Compound	Symmetry	Case	Functional	Remark	Result
H at an interstitial site in amorphous Ga-Zn oxide (Ga:Zn = 1:1 at. ratio)	-	mean across samples	HISS + transition-state theory with r²SCAN prefactors	a learned potential made the glass; the activation energy is too high, to judge by measurements	common logarithm of the defect's effective diffusion coefficient in cm² s⁻¹, 100 °C, EF = EC, trapping at charge -1 included -24.1; common logarithm of the defect's effective diffusion coefficient in cm² s⁻¹, 200 °C, EF = EC, trapping at charge -1 included -19.2; common logarithm of the defect's effective diffusion coefficient in cm² s⁻¹, 300 °C, EF = EC, trapping at charge -1 included -16.0
reaction Ru(cymene)(tmm)* → Ru(CH2C(CH)CH2)(cymene)* + H* on Ru(0001) precovered with 7.5 NH per nm²	-	1.59 nm² cell, cymene: p-cymene, tmm: trimethylenemethane	harmonic transition-state theory on RPBE//rev-vdW-DF2	the layer has a lower arrangement that the search missed; may be too fast, as any rise to the separated fragments isn't counted; the reactant is unbound in this method, so this means little	log10(k1/s⁻¹), forward step, T = 200 °C -2.7; log10(k1/s⁻¹), forward step, T = 300 °C 0.0; log10(k1/s⁻¹), forward step, T = 400 °C 1.9
amorphous In-Ga-O with In:Ga = 1:5	-	O atom (bonded to 1 In and 2 Ga at 1.86 to 2.18 Å), undefected host, quenched structure no. 8	r²SCAN with semicore states	such values missed their lab check; a learned potential made the glass	oxygen-17 quadrupolar coupling C_Q 5.99 MHz
gas-phase reaction WOF4(PH3) → WOF4 + PH3	-	-	a collision-limit estimate on ωB97M-V//PBE0-D3(BJ)	not checked against measurements; at the collision or kT/h limit	log10 of the upper-bound first-order rate constant (s⁻¹) in the high-pressure limit at 400 °C 13.1
α-cristobalite SiO2(101) at a hydroxyl coverage of 4.9 nm⁻² (one OH per silanol Si)	-	reaction O-SiH2(NEt2)* + H2 → O-SiH3* + HNEt2 (co-reactant's ligand exchange; following O-H* + SiH2(NEt2)2 → O-SiH2(NEt2)* + HNEt2; the grafted Si is bonded to one O of the surface), periodic cell with a 1.63 nm² cross section	RPBE//r²SCAN+rVV10	not checked against measurements	energy of adsorption of the unreacted species (exothermic taken as negative) 0.11 eV; reaction energy after byproduct desorption, relative to the separated reactants 0.16 eV; ΔE_rxn from separated reactants to products still adsorbed on the surface 0.55 eV; ΔE_des (gaseous product) -0.39 eV
sapphire (aluminium oxide)	-	carbon on the oxygen site paired with the oxygen vacancy (C_O–V_O), charge -1, C1 symmetry, local vibrational mode: the 2nd highest of 2	DFT (r2SCAN)	its lab check passed, but had no case like this; may lie within the host's longitudinal optical band	harmonic vibrational wavenumber 913 cm-1; ω_harm (¹²C → ¹³C at the defect's C) 890 cm-1
the fourth intermediate in the aqueous cleavage of the Si-N bond of Si(NHSiH3)F2-NHSiH3 (a cluster model of silicon nitride) by HF2⁻	-	3 further explicit waters, etchant at 1 mol/L, associative path; at this point: adduct	B3LYP-D4/C-PCM	-	Si-O bond length (entering group) 1.930 Å; angle θ between the newly formed bond and the bond to the leaving group (LG) 82 °
an In vacancy with added H near the interface of amorphous HfO2 on amorphous In2O3	-	0.8 Å into the amorphous In2O3 from interface 1	hybrid DFT (HSE06)	one site in one model	total spin moment in charge state -2 0.00 μB; length of the shortest bond formed by the H atom, with O, charge state -2 0.971 Å; IAO-based partial atomic charge on H at total charge -2 0.41 e
amorphous 2:3:1 indium-gallium-zinc oxide	-	O atom (bonded to 2 In and 1 Ga at 1.82 to 2.13 Å), undefected host, quenched structure no. 6	r²SCAN with semicore states	such values missed their lab check; a learned potential made the glass	oxygen-17 quadrupolar coupling C_Q 4.27 MHz
MoPt2-type WPt2	-	(100)-oriented single crystal, current in the (100) plane at 90° to [010], completely diffuse boundary scattering at the surfaces	r²SCAN + a Boltzmann size-effect model	not checked against measurements; its bulk resistivity comes from a calculation that missed its lab check	film resistivity ρ at t = 5 nm, T = 295 K 62.6 μΩ cm; film resistivity ρ at t = 10 nm, T = 295 K 50.4 μΩ cm; film resistivity ρ at t = 20 nm, T = 295 K 43.9 μΩ cm
Ru2Al3	I4/mmm	random substitution of aluminum by ruthenium, defect site fraction 12.0/100 overall, 20% on Al sites, spin-polarized with FM initial guess	LDA on PBEsol geometries	a cell changed shape, which a film might not allow	mean absolute value of the on-site magnetic moments mi 0.02 μB; max. abs. site magnetic moment 1.12 μB
aluminium nitride (AlN)	-	calcium on the aluminum site paired with germanium on the aluminum site (Ca_Al–Ge_Al), charge -1, spin 1/2, about C1 symmetry, nucleus: Ca with 5 N at 2.19 to 2.96 Å, part of the defect, 3.28 Å from the atom with the most spin	DD-PBE0 on HSE06 geometries	this charge is never the stable one; the isotropic part lacks core polarization	⁴³Ca Fermi-contact hyperfine constant -0.04 MHz; anisotropic ⁴³Ca hyperfine constant b (A∥ = a + 2b) -0.12 MHz
bixbyite indium sesquioxide	-	carbon on the oxygen site paired with germanium on the indium site (C_O–Ge_In), minimum-energy configuration at every charge state	hybrid DFT (HSE06)	an unsure charge correction; not checked against measurements	relaxation volume of the defect with charge +3, electron chemical potential at the VBM 10.4 Å3; relaxation volume in charge state +3 with the Fermi level at the conduction band minimum 28.3 Å3
tetragonal strontium titanium oxide	I4/mcm	vanadium on the titanium site, total spin moment of 0 μB in the +1 charge state and 1 μB in the 0 charge state	HISS	depends on the cell's size; may include a distortion of the host itself	total mass-weighted distortion ΔQ (+1/0) 2.35 amu^½ Å; ΔR_max between charge states +1 and 0 0.17 Å
copper dialuminide (CuAl2)	I4/mcm	calcium on the copper site (Ca_Cu), Δμi ≤ 0 and vacancy E_f ≥ 0 as the only bounds on the rich limits, no limits from other compounds	PBEsol on r²SCAN geometries	not checked against measurements	defect formation energy of dissolved Ca, Cu-rich chemical potentials, bulk Ca reference 3.08 eV; defect formation energy of dissolved Ca, Al-rich chemical potentials, bulk Ca reference 2.56 eV
amorphous HfO2 on amorphous InGa3Zn2O8	-	Hf atom (bonded to 5 O at 1.94 to 2.41 Å and 1 F at 1.99 Å; bonded to the added F; 0.6 Å into the amorphous HfO2 from the interface) at an O vacancy with added F (charge +1; 1.1 Å into the amorphous InGa3Zn2O8 from the interface) in a stack	r²SCAN ΔSCF on HSE06 geometries	atoms' shifts narrowly missed their lab check; one small model of the interface; includes a wider rearrangement of the stack; the frozen core made Hf's shifts 21% too large in test molecules	Hf 4f core-level shift relative to the same atom in the defect-free structure -0.33 eV